Calculated properties

According to MS0, IrRu$_{7}$ (Fm-3m) has an E$_{form}$ of 0.1 eV per atom.

According to PBEsol+DMFT, Ni$_{2}$CuIn$_{2}$ (P-3m1) has a theoretical electronic band gap of 0.0 eV.